First-principles data

formula, space group, system, method, remark, result, lab value
S2 Ta1, R-3m, "point defect Pt_Ta, 1 in 8", BEEF-vdW, -, "near-Fermi-level density of states (DOS, window half-width ≈ 0.4 eV) 0.484 states/eV per atom", -
ordered ZnS0.25Se0.75, P3m1, "point defect Vac_Se⁰ (site 2 of 3), 32-atom cell, from the pure elements", PET-MAD-S 1.6+D3(BJ) (machine-learned potential), -, E_f 4.0 eV, -
Cu1 F6 Pt1, P-1, -, B3LYP, -, calculated electronic gap between occupied and empty levels 3.497 eV; maximum atom-resolved spin moment 0.829 Bohr magnetons, -
(100) Cl1 Cs5 F4 surface, C2/m, 12.5 Å film, HISS, -, calculated band-gap energy 5.4 eV, -
O1 Sn1, Pca21, "nanosheet, 1 layer", HISS, -, ionization energy 6.2 eV, "O1 Sn1 (P4/nmm): ionisation energy = 4.65 eV (film, p-type, measured in air, photoelectron spectroscopy in air)"
(11-20) ordered In0.25Al0.75P0.5Sb0.5 surface, P3m1, 8.3 Å film, SCAN+rVV10, -, ionization energy 5.3 eV, -
Ca1 Cu1 O2, P4/mmm, "point defect Cd_Cu, 6.25% Cd", MS-PBEl, -, "near-Fermi-level density of states (DOS, window half-width ≈ 0.4 eV) 0.160 states/eV per atom", -
Al4 Cu1 Ni2 Pt1, P4mm, "point defect Cd_Al (next to 6 Al and 8 Ni), 1 in 16", HSE06, doubtful: it includes the strain energy of another functional's geometry, energy of substitution 1.5 eV, -
In1 Pt3 Sr2 Zn4, C222, "point defect Ni_Zn (site 1 of 3), 1 in 12", PBEsol, -, "near-Fermi-level density of states (DOS, window half-width ≈ 0.4 eV) 0.450 states/eV per atom", -
Mg3Hg2Se5, I-4m2, "(100) surface, 6.4 Å film", r²SCAN+rVV10, -, EA 4.1 eV, -
ordered Hf0.5Zr0.5Pd2In, P-6m2, "point defect In_Pd⁰ (next to 3 Hf, 3 In, 4 Pd and 1 Zr), 32-atom cell", PBEsol, -, "near-Fermi-level density of states (DOS, window half-width ≈ 0.4 eV) 0.545 states/eV per atom", -
In5 La3 Ni1, P31m, "point defect Tl_In (9-fold site), 1 in 15", PBEsol, -, energy of substitution 0.2 eV, -
Al1 Ba2 Mg3, R-3m, "point defect Mg_i⁰, 24-atom cell", r2SCAN, -, "near-Fermi-level density of states (DOS, window half-width ≈ 0.4 eV) 0.663 states/eV per atom", -
Li3LaNb4O12, Im-3, "Ag substituting for Li, 1 in 6", HSE06, -, "near-Fermi-level density of states (DOS, window half-width ≈ 0.4 eV) 0.161 states/eV per atom", -
(100) Co2 Pt1 surface, C2/m, 3.9 Å film, PBEsol+DMFT, -, highest long-lived on-site d-electron moment in the paramagnetic (PM) phase 1.809 Bohr magnetons; max. instantaneous d moment 1.965 Bohr magnetons, -
(100) H4 Pd1 Rb2 surface, I4/mmm, 6.0 Å film, HSE06, -, surface formation energy 0.2 J m-2, -